Crystal  Symmetry  System  Functional  DOS within ~0.2 eV of E$_F$ [states/eV per atom]
C$_2$TaZr(101) slab  P4/nmm  9.1 Å thick film  HISS  0.165